DFT results

Fr3HF2 (P-3m1) was studied in r2SCAN, where its elastic stiffness coefficient c13 equals 13.65 GPa, its elastic stiffness coefficient c33 equals 26.43 GPa, its elastic stiffness coefficient c44 equals 11.95 GPa, its VRH Poisson's ratio equals 0.287, its longitudinal acoustic velocity (polycrystalline average) equals 2.159 km s⁻¹ and its transverse sound velocity vt of the polycrystalline aggregate equals 1.180 km s⁻¹. platinum zinc germanide (Pt2ZnGe2) (P-3m1) was studied in PET-OMat-S (machine-learned potential), where its formation enthalpy equals -0.36 eV atom⁻¹. CdClI (P2_1/m) (under uniaxial strain of +2.4% in the [001] direction) was studied in GLLB-SC, where its electron effective mass equals 0.37 m_e. SrMoS4 (I41/amd) was studied in PBEsol, where its mh* (harmonic average over directions) equals 1.867 m_e.